Within RPBE at r2SCAN's lattice, interstitial B in α-quartz SiO2 (P3221) (charge +1, C1 symmetry, local vibrational mode: the highest of 3) (remark: its lab check passed, but had no case like this; the structure may be metastable in r2SCAN) is found to have a harmonic wavenumber of 1552 cm-1.
Within PBEsol, the band of the Si-H stretch of SiH bonded to three Si (3 modes per cell) at the reacting site after the step SiHCl3(g) → SiHCl2* + Cl* (at two bonded surface atoms (bare Si and bare Si)) on otherwise hydrogen-covered silicon (110) face (1.3 nm² cell) (remark: the product may have lower forms) is found to have a harmonic wavenumber (intensity-weighted mean) of 2109 cm-1.
The band of the rock of CH3 bonded to N (the highest in wavenumber of 4 such; 2 modes per cell) at the reacting site after the step N-H* + HfCp(NMe2)3 → N-Hf(C5H5)(NMe2)2* + HNMe2 on β-Si3N4(0001) with 6.0 NH2 and 6.0 NH per nm² (1.5 nm² cell) was studied in PBEsol (remark: such values missed their lab check in r2SCAN+rVV10; the product may have lower forms), where its harmonic wavenumber (intensity-weighted mean) equals 1219 cm-1.
Within HSE06 at r2SCAN's lattice, the H–Si complex (H$_{\mathrm{i}}$–Si$_{\mathrm{Hf}}$) in baddeleyite-type hafnium dioxide (charge +1, C1 symmetry, local vibrational mode: the 2nd highest of 6, a bend or wag of H across its bond to O) is found to have a harmonic wavenumber of 1108 cm-1.